Simulation summary

- α-AgO3V: DD-RSH-CAM with spin-orbit coupling calculated excess of the least direct gap over the band gap by DD-RSH-CAM 0.20 eV
- monoclinic Mg3Nb2O8 (space group C2/m, no. 12): DD-RSH-CAM with spin-orbit coupling calculated excess of the least direct gap over the band gap by DD-RSH-CAM 0.18 eV
- orthorhombic BaLiN (space group Pnma, no. 62): DD-RSH-CAM with spin-orbit coupling calculated excess of the least direct gap over the band gap by DD-RSH-CAM 0.00 eV
- rhombohedral B2CaO6Ti (space group R-3, no. 148): DD-RSH-CAM calculated excess of the least direct gap over the band gap by DD-RSH-CAM 0.00 eV
- tetragonal ordered Mg0.75Hg0.25Te (space group I-42m, no. 121): DD-RSH-CAM with spin-orbit coupling calculated excess of the least direct gap over the band gap by DD-RSH-CAM 0.00 eV
- Ca2In2S5 (space group P-3m1): DD-RSH-CAM with spin-orbit coupling calculated excess of the least direct gap over the band gap by DD-RSH-CAM 0.00 eV
- monoclinic Al3N4Y (space group Cm, no. 8): DD-RSH-CAM with spin-orbit coupling calculated excess of the least direct gap over the band gap by DD-RSH-CAM 0.57 eV
- 2H-GaS: DD-RSH-CAM with spin-orbit coupling calculated excess of the least direct gap over the band gap by DD-RSH-CAM 0.41 eV